- clean α-Al₂O₃(0001), top Al atom (originally bonded to 3 O) carrying 2 dmae (the surface has 2 H on its O atoms; dmae = 2-dimethylaminoethoxide), 1.37 nm² cell: r²SCAN+rVV10 (remark: crowded by its periodic images) Bader charge of the Al atom 2.58 e, total Bader charge of the ligands -1.71 e, outward displacement of the Al atom 1.06 Å, length of the Al atom's shortest bond to the surface 1.81 Å, number of the Al atom's remaining bonds to the surface 3